Calculated properties

compound & symmetry & case & theory & result \\
\hline
BiSbSe3 & - & sheet, -1.2% biaxial strain in its plane & DFT-LDA & average electron effective mass 0.11 m0 \\
NiPt$_{2}$Co$_{6}$Fe$_{5}$ & P4mm & - & DFT (PBEsol) & unit-cell edge length a 2.803 Å; c-axis lattice parameter 20.50 Å; mass per unit volume 11.15 g/cc; mean distance to the closest neighbouring atom 2.423 Å \\
CdAsTe$_{3}$ & C2/m & (001) plane strained biaxially by -3% & PBE+D3(BJ) & density of states within about 0.2 eV of the Fermi energy 0.276 states/eV per atom; average in-plane normal stress (+ tensile, − compressive) -1.936 GPa \\
PtTiZr$_{2}$Si$_{4}$ & Pm & (001) plane strained biaxially by -3% & DFT-LDA & theoretical band gap 0.00 eV \\
LaYNb2O8 & C2 & - & HSE06@PBE & theoretical band gap 5.72 eV \\
NbLaBa$_{2}$O$_{6}$ & C2/m & biaxially strained by -3% in the (100) plane, cell otherwise fixed & DFT (PBEsol) & theoretical band gap 3.21 eV \\
TiNbCo4Al2 & P4/mmm & - & DFT (PBE) & magnetization M 0.38 μB per atom \\
TaZrSiGe & Pmmm & - & revTPSS & theoretical band gap 0.00 eV \\